crystal  space group  system  theory  atomic volume [A^3/atom]
rhombohedral ordered Ga0.4Al0.6P0.4Sb0.6  R3m  at 1.5 GPa  PET-OMAD-S+D3(BJ) (machine-learned potential)  24
B2 AlRh  Pm-3m  -1% biaxial strain in the (110) plane  HSE03  13